First-principles data

NaLiPbGeS4 in I-4 | r2SCAN+rVV10+SOC | harmonic average of the effective mass of holes over crystal directions: 0.727 m_e
SrCaNI in P6₃mc | v2-sregTM (remark: doubtful) | harmonic average of the effective mass of holes over crystal directions: 4.908 m_e
HfTi₂Pt₄As₄ in I-42m | DFT (PBEsol) | harmonic average of the effective mass of holes over crystal directions: 0.619 m_e | Hill shear modulus: 41.31 GPa | VRH-averaged elastic modulus E: 112.6 GPa | C11: 173.9 GPa | C12: 121.9 GPa
YMgNS in R-3m | DFT (r2SCAN) | harmonic average of the effective mass of holes over crystal directions: 1.153 m_e
Cu₂ZnSiO₄ in C2/m | vdW-DF (remark: doubtful) | harmonic average of the effective mass of holes over crystal directions: 2.352 m_e
Pb₃Sn₂SeTe₄ in I4mm | DFT (r2SCAN) | harmonic average of the effective mass of holes over crystal directions: 0.160 m_e
SrLaAgS₃ in C2/m | DFT (r2SCAN) (remark: doubtful) | harmonic average of the effective mass of holes over crystal directions: 0.537 m_e
CdZn₅S₄Te₂ in P3m1 | DFT (r2SCAN) | harmonic average of the effective mass of holes over crystal directions: 0.322 m_e
LiSb₃O₄Br₂ in Amm2 | PBEsol+D3 | harmonic average of the effective mass of holes over crystal directions: 0.705 m_e
H₂Pb₂Se₂BrCl in Cm | DFT-LDA | harmonic average of the effective mass of holes over crystal directions: 0.791 m_e
SrGeS2 in R-3m | DFT (PBEsol) | harmonic average of the effective mass of holes over crystal directions: 0.486 m_e | Hill shear modulus: 36.67 GPa | VRH-averaged elastic modulus E: 91.75 GPa | C11: 104.3 GPa | C12: 29.59 GPa
Fr₂PdH₆ in Fm-3m | TASK | harmonic average of the effective mass of holes over crystal directions: 2.216 m_e
Ga₃BP₄ in R3m | DFT-LDA | harmonic average of the effective mass of holes over crystal directions: 0.230 m_e
KBa₂SbO in P4/mmm | mTASK | harmonic average of the effective mass of holes over crystal directions: 0.343 m_e
CdGaAsS in R3m | DFT (PBEsol) | harmonic average of the effective mass of holes over crystal directions: 0.096 m_e | Hill shear modulus: 29.40 GPa | VRH-averaged elastic modulus E: 76.64 GPa | C11: 108.6 GPa | C12: 42.51 GPa
Cd2MgSeTe2 in P3m1 | DFT (r2SCAN) | harmonic average of the effective mass of holes over crystal directions: 0.295 m_e
ordered Mg₀.₂Cd₀.₈S in I-4m2 | MGGAC | harmonic average of the effective mass of holes over crystal directions: 0.558 m_e
ordered KAl₀.₅Ga₀.₅Te₂ in I-42m | BEEF-vdW | harmonic average of the effective mass of holes over crystal directions: 0.654 m_e | Hill shear modulus: 11.72 GPa | VRH-averaged elastic modulus E: 29.16 GPa | C11: 30.13 GPa | C12: 12.92 GPa
ordered BeZnS₀.₅Te₁.₅ in Pmm2 | PBEsol+D3(BJ) | harmonic average of the effective mass of holes over crystal directions: 0.284 m_e
MgZn2S2Te in Imm2 | DFT (PBEsol) | harmonic average of the effective mass of holes over crystal directions: 0.558 m_e | Hill shear modulus: 22.08 GPa | VRH-averaged elastic modulus E: 59.01 GPa | VRH Poisson's ratio: 0.336 | polycrystalline P-wave velocity: 4.644 km/s
MgPbSn₂Te₄ in P2/m | hybrid DFT (HSE06) (remark: doubtful: the gap is so narrow that the bands may be inverted) | harmonic average of the effective mass of holes over crystal directions: 0.065 m_e
Bi₂InTe₂Se₂Cl in Cm | MS-PBEl | harmonic average of the effective mass of holes over crystal directions: 0.320 m_e
MgTiRhGa in F-43m | DFT (PBEsol) | harmonic average of the effective mass of holes over crystal directions: 0.922 m_e | Hill shear modulus: 53.02 GPa | VRH-averaged elastic modulus E: 141.6 GPa | C11: 168.3 GPa | C12: 130.0 GPa
NbFeAs in F-43m | TASK | harmonic average of the effective mass of holes over crystal directions: 0.907 m_e
Zn2Cd3SeS4 in Cm | DFT-LDA | harmonic average of the effective mass of holes over crystal directions: 0.292 m_e
Rb₃NaCuI₅ in Imm2 | r2SCAN+rVV10 | harmonic average of the effective mass of holes over crystal directions: 1.130 m_e
PbCd2Hg2Se5 in I-4m2 | AK13 | harmonic average of the effective mass of holes over crystal directions: 0.384 m_e
LuSi2NbO8 in I-4 | SCAN+rVV10 | harmonic average of the effective mass of holes over crystal directions: 1.581 m_e
calcium magnesium silicide (CaMgSi) in F-43m | DFT (PBEsol) | harmonic average of the effective mass of holes over crystal directions: 1.131 m_e | Hill shear modulus: 31.53 GPa | VRH-averaged elastic modulus E: 77.01 GPa | C11: 101.9 GPa | C12: 18.17 GPa
Br₄ICl₃ in Imm2 | r2SCAN+D3(BJ) | harmonic average of the effective mass of holes over crystal directions: 1.505 m_e | Hill shear modulus: 5.56 GPa | VRH-averaged elastic modulus E: 14.23 GPa | maximum zone-centre phonon frequency ω_max of the modelled cell: 275.4 1/cm | enthalpy of mixing ΔH_mix from the Cmcm end members BrCl and BrI: -17.26 meV atom⁻¹ | VRH Poisson's ratio: 0.279
SrTa₂S₅O in Cm | DFT (PBEsol) (remark: doubtful) | harmonic average of the effective mass of holes over crystal directions: 0.744 m_e
ZnH2CdO2Cl2 in P3m1 | r2SCAN+D4 | harmonic average of the effective mass of holes over crystal directions: 1.451 m_e